Within PBEsol ΔSCF on r²SCAN+rVV10 geometries, a C atom (in C4H12NO3Si; bonded to 3 H and C; C-C 1.52 Å) of the adsorbed product of the step O-SiH2(NEt2)* + O3 → O-SiH2(NEtCHMe-OOOH)* (earlier: SiH2(NEt2)2 binds at O-H and loses NEt2 as HNEt2) on silanol-terminated SiO$_{2}$ (α-cristobalite, (101) face) with 4.9 single ≡Si–OH sites per nm² (surface coverage 0.61 nm⁻²) (remark: its lab check passed, but had no case like this; the product may have lower forms) is found to have a binding energy E$_{b}$ of the carbon 1s level with respect to the vacuum level of the surface without adsorbates (calibrated to one measured line) of 290.07 eV. A C atom (bonded to H, 2 C and Mg; one of 3 alike) of intact adsorbed MgCp2 on pristine (-111) facet of m-ZrO$_{2}$ (surface coverage 0.75 nm⁻²) was studied in r²SCAN ΔSCF on r²SCAN+rVV10 geometries (remark: its lab check passed, but had no case like this; partly dissociated, with a bond stretched by over 18%), where its binding energy E$_{b}$ of the carbon 1s level with respect to the vacuum level of the surface without adsorbates (calibrated to one measured line) equals 289.15 eV. A C atom (in C9H17N2Zr; bonded to 3 H and N; one of 4 alike) of the adsorbed product of the step O-H* + ZrCp(NMe2)3 → O-Zr(C5H5)(NMe2)2* + HNMe2 on hydroxylated monoclinic HfO2(-111), with 2.3 terminal OH and 2.3 bridging OH per nm² (coverage 0.76 per nm²) was studied in HSE06 ΔSCF on r²SCAN+rVV10 geometries (remark: its lab check passed, but had no case like this; the product may have lower forms), where its binding energy E$_{b}$ of the carbon 1s level with respect to the vacuum level of the surface without adsorbates (calibrated to one measured line) equals 290.29 eV. Within PBEsol ΔSCF on r²SCAN+rVV10 geometries, a C atom (bonded to 3 H and O; one of 4 alike) of intact adsorbed Hf(OMe)4 on hydroxylated anatase TiO2(001), with 4.7 terminal OH per nm² (coverage 0.78 per nm²) (remark: its lab check passed, but had no case like this; the real surface's full reconstruction is left out) is found to have a binding energy E$_{b}$ of the carbon 1s level with respect to the vacuum level of the surface without adsorbates (calibrated to one measured line) of 291.67 eV. Within r²SCAN ΔSCF on r²SCAN+rVV10 geometries, a C atom (bonded to 3 H and Al; C-Al 1.98 Å) of intact adsorbed AlHMe2 on clean (111) surface of iridium (surface coverage 0.98 nm⁻²) (remark: its lab check passed, but had no case like this; at best metastable, as a reacted form is lower) is found to have a BE(C 1s) relative to the Fermi edge with single-line experimental calibration of 283.01 eV. A C atom (in C4H12NSi; bonded to 3 H and C; one of 2 alike) of the adsorbed product of the step O-H* + SiH2(NEt2)2 → O-SiH2(NEt2)* + HNEt2 on chlorinated alpha-Al$_{2}$O$_{3}$ (0001) with 5.1 terminal Cl per nm² plus 5.1 bridging OH per nm² (surface coverage 0.73 nm⁻²) was studied in r²SCAN ΔSCF on r²SCAN+rVV10 geometries (remark: its lab check passed, but had no case like this; the product may have lower forms), where its binding energy E$_{b}$ of the carbon 1s level with respect to the vacuum level of the surface without adsorbates (calibrated to one measured line) equals 290.61 eV. A C atom (bonded to 3 F and C) of intact adsorbed CF3COOH on bare Ge(100) slab with p(2×2) dimer buckling (surface coverage 0.78 nm⁻²) was studied in PBEsol ΔSCF on r²SCAN+rVV10 geometries (remark: less sure, as electrons probably drifted into a level that the hole pulls down), where its binding energy E$_{b}$ of the carbon 1s level with respect to the vacuum level of the surface without adsorbates (calibrated to one measured line) equals 296.01 eV. Within r²SCAN ΔSCF on r²SCAN+rVV10 geometries, a C atom (in C4H13N2Si; bonded to 3 H and C; one of 3 alike) of the adsorbed product of the step N-SiH2(NHtBu)* + NH2 → N-SiH(NH2)(NHtBu)* + H (earlier: SiH2(NHtBu)2 binds at N-H and loses NHtBu as tBuNH2) on β-Si3N4(0001) with 6.0 NH2 and 6.0 NH per nm² (coverage 0.67 per nm²) (remark: its lab check passed, but had no case like this; the product may have lower forms) is found to have a binding energy E$_{b}$ of the carbon 1s level with respect to the vacuum level of the surface without adsorbates (calibrated to one measured line) of 289.10 eV. A C atom (in C3NiO3; bonded to O and Ni) of the adsorbed product of the step Ni(CO)4 → Ni(CO)3* + CO* on bare Pt(111) (coverage 0.94 per nm²) was studied in PBEsol ΔSCF on r²SCAN+rVV10 geometries (remark: its lab check passed, but had no case like this; the program warned about the relaxation's electronic state; the product may have lower forms), where its BE(C 1s) relative to the Fermi edge with single-line experimental calibration equals 286.06 eV. Within PBEsol ΔSCF on r²SCAN+rVV10 geometries, a C atom (in C2H5OZn; bonded to 2 H, O and C) of the adsorbed product of the step O-ZnEt* + H2O2 → O-Zn(OEt)* + H2O (earlier: ZnEt2 binds at O-H and loses Et as C2H6) on hydroxylated (0001) surface of wurtzite ZnO with 5.6 bridging OH groups per nm² (surface coverage 0.92 nm⁻²) (remark: its lab check passed, but had no case like this; the slab has an unscreened polarization field; the slab's own field lowers the top's lines by roughly 0.2 eV against the substrate's; the product may have lower forms) is found to have a binding energy E$_{b}$ of the carbon 1s level with respect to the vacuum level of the surface without adsorbates (calibrated to one measured line) of 289.28 eV. Within r²SCAN ΔSCF on r²SCAN+rVV10 geometries, a C atom (in C12H33HfN4, which has no bond to the surface; bonded to 2 H, N and C; C-N 1.46 Å, C-C 1.51 Å) of reacted Hf(NEtMe)4 (turned into C12H33HfN4 (with H from the slab, with no bond to the surface)) on Ru(0001), with a full layer of H in fcc hollows (coverage 0.63 per nm²) (remark: its lab check passed, but had no case like this; other products may be lower; the hole is probably overscreened in this small cell) is found to have a BE(C 1s) relative to the Fermi edge with single-line experimental calibration of 286.00 eV. A C atom (bonded to H and 2 C; one of 2 alike) of intact adsorbed ScCp3 on clean (111) surface of copper (surface coverage 1.14 nm⁻²) was studied in r²SCAN ΔSCF on r²SCAN+rVV10 geometries (remark: its lab check passed, but had no case like this; partly dissociated, with a bond stretched by over 18%), where its BE(C 1s) relative to the Fermi edge with single-line experimental calibration equals 284.22 eV.